formula & symmetry & system & functional & remark & result \\
\hline
Al2Cu & I4/mcm & free-standing (100) nanofilm (thickness 1.1 nm), atomic layers: 11, termination: Al on both faces, as-cut spacing to next Al layer: 1.09 Å, adsorbate: ordered Cl on top face, coverage: 3.5 atoms/nm², temperature: 300 K, transport direction: [010] & PBEsol on rescaled r2SCAN geometries & not checked against measurements; partly reconstructed from the ideal cut & ballistic electrical conductance per unit transverse length 10.2 G₀/nm; area-normalized ballistic conductance 0.716 ×10¹⁵ S/m²; ratio of ballistic conductance per cross-sectional area to that of the bulk 0.750; electrical conductivity normalized to the bulk value for the same constant relaxation time 0.586; ballistic conductance relative to the clean film along the same crystal direction 0.801 \\
Co & P6_3/mmc & free-standing (0001) nanofilm (thickness 1.19 nm), slab of 6 atomic layers, ordered N adlayer (9.6 atoms/nm²) on the top surface, 300 K, transport along [11-20] & PBEsol & not checked against measurements & width-normalized ballistic conductance at ΔE_F = -0.2 eV 14.6 G₀/nm; width-normalized ballistic conductance at ΔE_F = -0.1 eV 15.3 G₀/nm; width-normalized ballistic conductance at ΔE_F = +0.1 eV 14.4 G₀/nm; width-normalized ballistic conductance at ΔE_F = +0.2 eV 14.4 G₀/nm \\
Si2Ti & Fddd & free-standing (010) nanofilm (thickness 3.09 nm), 45-atomic-layer slab, Si termination on both sides, each truncated 0.72 Å above the underlying Ti layer, current in the [10-1] direction at 300 K, axes chosen so that a < b < c & PBEsol on rescaled r2SCAN geometries & not checked against measurements & ballistic electrical conductance per unit transverse length 18.7 G₀/nm; area-normalized ballistic conductance 0.471 ×10¹⁵ S/m²; ratio of ballistic conductance per cross-sectional area to that of the bulk 0.805; electrical conductivity normalized to the bulk value for the same constant relaxation time 0.607 \\
SiTi & Pnma & free-standing (001) nanofilm (thickness 1.75 nm), 28 atomic layers thick, each surface Si/Ti-terminated and cut 1.13 Å above the underlying Si/Ti layer, T = 300 K, current in the [010] direction & r²SCAN & not checked against measurements & ballistic electrical conductance per unit transverse length 5.34 G₀/nm; area-normalized ballistic conductance 0.237 ×10¹⁵ S/m²; ratio of ballistic conductance per cross-sectional area to that of the bulk 0.943; electrical conductivity normalized to the bulk value for the same constant relaxation time 0.628 \\
IrSi & Pnma & free-standing 1.94 nm thick (100) film, 21 atomic layers, both faces Si-terminated and cut 1.00 Å above the next Ir layer, 300 K, current along [001] & r²SCAN & not checked against measurements & ballistic electrical conductance per unit transverse length 9.21 G₀/nm; area-normalized ballistic conductance 0.367 ×10¹⁵ S/m²; ratio of ballistic conductance per cross-sectional area to that of the bulk 1.15; electrical conductivity normalized to the bulk value for the same constant relaxation time 1.08 \\
Os & P6_3/mmc & free-standing (11-20) nanofilm (thickness 3.01 nm), 22-monolayer film, J ∥ [1-100], 300 K & r²SCAN & not checked against measurements; magnetic here, unlike the bulk, perhaps spuriously; functionals differ widely on its moments & ballistic electrical conductance per unit transverse length 24.0 G₀/nm; area-normalized ballistic conductance 0.617 ×10¹⁵ S/m²; ratio of ballistic conductance per cross-sectional area to that of the bulk 0.549; electrical conductivity normalized to the bulk value for the same constant relaxation time 0.256; majority-spin fraction of the ballistic conductance 50 % \\
AlPt & P2_13 & free-standing (100) nanofilm (thickness 1.22 nm), 10 atomic layers, Al/Pt termination on both surfaces, each cut 0.92 Å above the next Al/Pt layer, ordered N adlayer on the top surface at 4.2 atoms/nm², T = 300 K, transport along the lower-conductance in-plane <100> direction & RPBE on rescaled r2SCAN geometries & not checked against measurements & width-normalized ballistic conductance at ΔE_F = -0.2 eV 3.73 G₀/nm; width-normalized ballistic conductance at ΔE_F = -0.1 eV 3.40 G₀/nm; width-normalized ballistic conductance at ΔE_F = +0.1 eV 3.34 G₀/nm; width-normalized ballistic conductance at ΔE_F = +0.2 eV 4.18 G₀/nm \\
Ta2N & P-3m1 & free-standing 1.96 nm thick (0001) film, 12 atomic layers, both faces Ta-terminated and cut 1.26 Å above the next N layer, 300 K, current along [1-100] & PBEsol + non-self-consistent spin-orbit coupling on rescaled r2SCAN geometries & not checked against measurements & width-normalized ballistic conductance at ΔE_F = -0.2 eV 15.5 G₀/nm; width-normalized ballistic conductance at ΔE_F = -0.1 eV 15.2 G₀/nm; width-normalized ballistic conductance at ΔE_F = +0.1 eV 13.9 G₀/nm; width-normalized ballistic conductance at ΔE_F = +0.2 eV 14.2 G₀/nm \\
AlOs & Pm-3m & free-standing (110) nanofilm (thickness 4.03 nm), 19-monolayer film, J ∥ [001], 300 K & r²SCAN & not checked against measurements & ballistic electrical conductance per unit transverse length 59.8 G₀/nm; area-normalized ballistic conductance 1.15 ×10¹⁵ S/m²; ratio of ballistic conductance per cross-sectional area to that of the bulk 0.914; electrical conductivity normalized to the bulk value for the same constant relaxation time 0.770 \\
Al3Ti & I4/mmm & free-standing (112) nanofilm (thickness 0.91 nm), D0₂₂ (tI8) phase, 4-atomic-layer film, temperature 300 K, current flowing along [1-10] & PBEsol on rescaled r2SCAN geometries & not checked against measurements; functionals differ widely on its moments & ballistic electrical conductance per unit transverse length 4.31 G₀/nm; area-normalized ballistic conductance 0.365 ×10¹⁵ S/m²; ratio of ballistic conductance per cross-sectional area to that of the bulk 0.746; electrical conductivity normalized to the bulk value for the same constant relaxation time 0.407 \\
NbAs & I41md & free-standing 1.81 nm thick (112) film, 16 atomic layers, unlike faces with the top one Nb-terminated, 300 K, current along [1-10] & r²SCAN & not checked against measurements; magnetic here, unlike the bulk, perhaps spuriously; functionals differ widely on its moments; another spin state competes; the density wasn't fully converged & width-normalized ballistic conductance at ΔE_F = -0.2 eV 1.55 G₀/nm; width-normalized ballistic conductance at ΔE_F = -0.1 eV 1.58 G₀/nm; width-normalized ballistic conductance at ΔE_F = +0.1 eV 2.10 G₀/nm; width-normalized ballistic conductance at ΔE_F = +0.2 eV 3.26 G₀/nm \\
Pt & Fm-3m & free-standing 0.68 nm thick (111) film, 3 atomic layers, with 7.5 H atoms/nm² adsorbed in an ordered layer on the top face, 300 K, current along [1-21] & PBEsol & not checked against measurements & width-normalized ballistic conductance at ΔE_F = -0.2 eV 14.0 G₀/nm; width-normalized ballistic conductance at ΔE_F = -0.1 eV 13.9 G₀/nm; width-normalized ballistic conductance at ΔE_F = +0.1 eV 13.6 G₀/nm; width-normalized ballistic conductance at ΔE_F = +0.2 eV 12.5 G₀/nm \\
Si2V & P6_222 & free-standing (0001) nanofilm (thickness 1.9 nm), 9-monolayer film, J ∥ [10-10], 300 K & PBEsol on rescaled r2SCAN geometries & not checked against measurements & ballistic electrical conductance per unit transverse length 8.98 G₀/nm; area-normalized ballistic conductance 0.367 ×10¹⁵ S/m²; ratio of ballistic conductance per cross-sectional area to that of the bulk 0.865; electrical conductivity normalized to the bulk value for the same constant relaxation time 0.760; majority-spin fraction of the ballistic conductance 49 % \\
Mo3Si & Pm-3n & free-standing 1.41 nm thick (100) film, 11 atomic layers, both faces Mo/Si-terminated, 300 K, current along the more conductive in-plane <100> axis & r²SCAN & not checked against measurements & width-normalized ballistic conductance at ΔE_F = -0.2 eV 11.3 G₀/nm; width-normalized ballistic conductance at ΔE_F = -0.1 eV 12.9 G₀/nm; width-normalized ballistic conductance at ΔE_F = +0.1 eV 13.1 G₀/nm; width-normalized ballistic conductance at ΔE_F = +0.2 eV 13.1 G₀/nm \\
AlSc & Pm-3m & free-standing (100) nanofilm (thickness 2.87 nm), thickness 17 atomic layers, two Al-terminated surfaces, T = 300 K, I ∥ [010] & r²SCAN & not checked against measurements & ballistic electrical conductance per unit transverse length 13.3 G₀/nm; area-normalized ballistic conductance 0.360 ×10¹⁵ S/m²; ratio of ballistic conductance per cross-sectional area to that of the bulk 0.948; electrical conductivity normalized to the bulk value for the same constant relaxation time 0.910 \\
Ni & Fm-3m & free-standing (100) nanofilm (thickness 1.21 nm), 7-monolayer film, J ∥ [001], 300 K & r2SCAN on rescaled PBEsol geometries & not checked against measurements & ballistic electrical conductance per unit transverse length 25.0 G₀/nm; area-normalized ballistic conductance 1.59 ×10¹⁵ S/m²; ratio of ballistic conductance per cross-sectional area to that of the bulk 0.946; electrical conductivity normalized to the bulk value for the same constant relaxation time 0.898; majority-spin fraction of the ballistic conductance 33 % \\